Calculations on V8Mo(101) (No. 139) (5.6 Å thin film) with DFT (r2SCAN) yield a density of states within about 0.2 eV of the Fermi level of 1.319 states/eV per atom.
Calculations on FeZn2(001) (No. 63) (10.5 Å thin film) with HISS yield a density of states within about 0.2 eV of the Fermi level of 0.293 states/eV per atom and a largest spin moment on one atom of 3.361 μB.
With hybrid DFT (HSE06), we obtain for MoRh3Zn2(101) (No. 123) (8.2 Å thin film) a work function of 4.16 eV.
With HISS+SOC, we obtain for Sr2OTe(110) (No. 63) (16.2 Å thin film) an ionization energy of 4.83 eV.
With DFT (PBEsol), we obtain for TiNbCo2Pt2Al2 (C222) a density of states within about 0.4 eV of the Fermi level of 0.678 states/eV per atom, a spin polarisation near the Fermi level of 22.63 %, a shear modulus (Hill average) of 56.76 GPa, a Young's modulus (Hill average) of 155.8 GPa, a highest zone-centre vibration of the computed cell of 375.4 cm⁻¹ and a largest spin moment on one atom of 0.452 μB.
Calculations on P substituting for O (6-fold site) in Sr6ZrO8 (Fm-3m) (12.5% P) with WC yield a theoretical widest gap near the Fermi level of 2.529 eV and a theoretical gap between filled and empty levels of 0.000 eV.
With r2SCAN+SOC, we obtain for neutral H at an interstitial site in InGa5Al2N8 (No. 21) (32-site supercell, all Δμ = 0 relative to the elemental phases) (remark: doubtful: it includes the strain energy of another functional's geometry) a defect formation energy of 3.01 eV.
Calculations on a neutral Al-on-Zn antisite defect (next to 3 Al and 6 Mg) in MgZnAl (No. 157) (simulation box of 27 atoms) with LAK yield a density of states within about 0.4 eV of the Fermi level of 0.296 states/eV per atom.
Calculations on Zr2Ag3(100) (No. 129) (3.5 Å thin film) with DFT (r2SCAN) yield a density of states within about 0.2 eV of the Fermi level of 0.866 states/eV per atom.
With DFT (r2SCAN), we obtain for Mg3Sc3CuGe2 (P-62m) a volume of 18.9 Å³/atom.
With DFT (r2SCAN), we obtain for CaYCuTe3 (Cmcm) a lattice constant a of 4.256 Å, a lattice constant b of 14.21 Å and a lattice constant c of 11.38 Å.
With DFT-LDA, we obtain for indium monobismuthide(010) (No. 59) (8.5 Å thin film) a density of states within about 0.2 eV of the Fermi level of 0.679 states/eV per atom.
With TASK, we obtain for the (100) surface of InGa5N6 (C2) (14.6 Å film) an ionization energy of 5.75 eV.
With optB88-vdW, we obtain for Ir at a substitutional site (site 2 of 2) in 4H-germanium (No. 194) (1 in every 32 substituted) (remark: doubtful) a net spin moment of the cell of 0.206 μB and a largest spin moment on one atom of 0.065 μB.
Calculations on a neutral Sn vacancy in Cd5Sn3Se8 (R-3m) (32-atom cell) with DFT (r2SCAN) yield a mean outward shift of the defect site's first shell of neighbours of 0.012 Å and a largest shift of a host atom of 0.168 Å.
Calculations on a neutral Si-on-Pd antisite defect (11-fold site) in BaPd6Si4 (No. 187) (33-site supercell, all Δμ = 0 relative to the elemental phases) with MACE-MPA-0 (machine-learned potential) yield a defect formation energy of 2.14 eV.